Computed values

With r2SCAN+rVV10, we obtain for Bi3InS6 in R3m, rhombohedral a pressure coefficient of the highest-frequency mode of 4.8 cm-1/GPa, a mode gamma of the highest-energy phonon of 0.53, a lowest mode gamma of vibrations at 50 cm-1 or higher of -0.06 and a modulus of volume elasticity of 31 GPa.
With r2SCAN+U, we obtain for nickel chromate (NiCrO4) in Cmcm, orthorhombic a pressure coefficient of the highest-frequency mode of 2.0 cm-1/GPa, a mode gamma of the highest-energy phonon of 0.16, a lowest mode gamma of vibrations at 50 cm-1 or higher of 0.01 and a modulus of volume elasticity of 79 GPa.
With r²SCAN, we obtain for BaIr2O6 in P-31m, trigonal a pressure coefficient of the highest-frequency mode of 4.7 cm-1/GPa, a mode gamma of the highest-energy phonon of 0.56, a lowest mode gamma of vibrations at 50 cm-1 or higher of -0.27 and a modulus of volume elasticity of 82 GPa.
Calculations on Mg3Ir in P63/mmc, hexagonal with r²SCAN yield a pressure coefficient of the highest-frequency mode of 5.7 cm-1/GPa, a mode gamma of the highest-energy phonon of 1.38, a lowest mode gamma of vibrations at 50 cm-1 or higher of -0.1 and a modulus of volume elasticity of 83 GPa.